Computed values

LiCoO₂(11-20) surface in P6₃mc, thickness t = 5.7 Å / revTPSS (remark: doubtful: it includes the strain energy of another functional's geometry) / surface energy σ: 2.18 J/m^2